Calculated properties

ordered Hf$_{1.5}$Zr$_{0.5}$Pd in No. 99, (110) surface, film 9.3 angstroms in thickness by N12-SX => mean density of states in a window of roughly ±0.2 eV centred on E$_{F}$ 0.406 states/eV per atom
MnGeCl$_{4}$ in No. 12, freestanding sheet, 1-layer-thick film by r²SCAN+rVV10 => electron affinity (EA) 3.66 eV
RuMgSi$_{4}$ in No. 69, neutral native Si interstitial ($\mathrm{Si_{i}}$), supercell size: 24 atoms, reference: pure elements by GGA-PBEsol (remark: doubtful: the cell, or its vacuum, may be too small for this result) => formation energy 1.92 eV
TaMoAs4 in Cm, Zr substituting for Ta, 1 in 6 by LDA => mean density of states in a window of roughly ±0.4 eV centred on E$_{F}$ 0.415 states/eV per atom
GaNi$_{4}$Zr in No. 216, neutral Zr on the Ni site ($\mathrm{Zr_{Ni}}$), supercell size: 24 atoms, reference: pure elements by r²SCAN => formation energy 1.32 eV
V3Ag2SbS6 in P-62m, neutral V vacancy, 36-atom cell by HSEsol => mean density of states in a window of roughly ±0.4 eV centred on E$_{F}$ 0.369 states/eV per atom
IrP$_{2}$ in No. 14, Ru replacing Ir ($\mathrm{Ru_{Ir}}$), 1 in every 12 substituted by optB86b-vdW (remark: doubtful: it includes the strain energy of another functional's geometry) => ΔE$_{sub}$ 0.87 eV
NiCo$_{2}$FeSe$_{6}$ in No. 146, Cd replacing Co ($\mathrm{Cd_{Co}}$) (site 1 of 2), 1 in every 6 substituted by GGA-PBEsol => ΔE$_{sub}$ 0.82 eV
AlBa$_{2}$Te$_{4}$ in No. 11, neutral Ba vacancy ($\mathrm{V_{Ba}}$) (8-fold site), 28 atoms per supercell by GGA-PBEsol (remark: doubtful: the cells may differ in a second way, such as a distortion that only some of them made, so their differences needn't come from the stated change) => mean density of states in a window of roughly ±0.4 eV centred on E$_{F}$ 0.479 states/eV per atom
La$_{2}$Sr$_{3}$BaO$_{6}$ in No. 5 by GGA-PBEsol => V/N 17.2 Å^3/atom
Ga$_{4}$In$_{4}$As$_{3}$Sb$_{5}$ in No. 25, Se replacing As ($\mathrm{Se_{As}}$) (site 3 of 3), 1 in every 6 substituted by r²SCAN (remark: doubtful) => unit-cell parameter c 24.68 angstrom
Pd$_{2}$Si in No. 189 by r²SCAN => unit-cell edge length a 6.471 angstrom, unit-cell parameter c 3.501 angstrom; vs measured: a = 6.496 Å (Fe2P type (C22), Pd-rich limit)
Zr$_{4}$Mg$_{3}$ in No. 176, (0001) surface, film 5.0 angstroms in thickness by rev-vdW-DF2 => work function 3.92 eV
Co$_{5}$Ge in No. 65, neutral Co vacancy ($\mathrm{V_{Co}}$) (site 3 of 3), 36 atoms per supercell by GGA-PBEsol => mean density of states in a window of roughly ±0.4 eV centred on E$_{F}$ 1.262 states/eV per atom, spin polarization around the Fermi energy -47.38 %, net spin magnetisation per cell 36.66 μB, maximum site-projected spin moment 1.539 μB
AlSbO$_{4}$ in No. 30 by HSE => calculated band gap E$_{g}$ 3.91 eV
Ag12Ga3Sn in P4/mmm, neutral Ag vacancy (site 2 of 5), 32-atom cell by r²SCAN (remark: doubtful) => mean density of states in a window of roughly ±0.4 eV centred on E$_{F}$ 0.352 states/eV per atom
Hf$_{2}$B$_{3}$ in No. 63, (100) surface, film 3.4 angstroms in thickness by r²SCAN => surface energy γ 3.34 J/m^2
GaCoMo$_{4}$Se$_{2}$S$_{6}$ in No. 160 by PET-OMat-S (machine-learned potential) => bulk modulus 114 GPa
ZrNbSi$_{2}$Bi$_{2}$ in No. 99 by PBEsol+DMFT => largest long-lived d-shell local moment in the paramagnetic state 0.065 μB, maximum instantaneous local moment of a d shell 1.742 μB, quasiparticle mass renormalisation 1.040
Mo$_{2}$NbVO$_{10}$ in No. 99, neutral native Nb interstitial ($\mathrm{Nb_{i}}$), 28 atoms per supercell by HSE03 => net spin magnetisation per cell 3 μB, maximum site-projected spin moment 1.423 μB
SiGe in Imm2 by HSE06@PBE => calculated max. energy gap near E$_{F}$ 1.030 eV, calculated gap between the highest occupied and lowest unoccupied levels 1.030 eV; vs measured: Si0.5Ge0.5 (alloy, amorphous): optical gap 1.43 eV (film, hydrogenated a-Si,Ge:H, about 50 at.% Ge, magnetron sputtered, Tauc plot)
PtMoTiTa in No. 139 by EAM (force field) => Voigt–Reuss–Hill shear modulus 61.03 GPa, Young's modulus E in the Hill approximation 165.4 GPa, highest Γ-point phonon frequency of the simulation cell 256.9 1/cm, enthalpy of mixing ΔH$_{mix}$ from the P4/mmm end members Ti$_{2}$MoPt and Ta$_{2}$MoPt 21.30 meV per atom, Poisson's ratio from the Hill-averaged bulk and shear moduli 0.355, longitudinal wave speed c$_{L}$ in a polycrystal 4.591 km s⁻¹
Ru$_{3}$TaSi$_{2}$ in No. 123 by MACE-MPA-0 (machine-learned potential) => Voigt–Reuss–Hill shear modulus 96.17 GPa, Young's modulus E in the Hill approximation 257.7 GPa, elastic modulus C$_{11}$ 482.1 GPa, elastic modulus C$_{12}$ 156.8 GPa, elastic modulus C$_{13}$ 186.9 GPa, elastic modulus C$_{33}$ 388.9 GPa
Al$_{3}$Ga$_{2}$P$_{4}$As in No. 44, neutral As on the Al site ($\mathrm{As_{Al}}$) (site 2 of 3), 30 atoms per supercell by HSE => calculated max. energy gap near E$_{F}$ 0.781 eV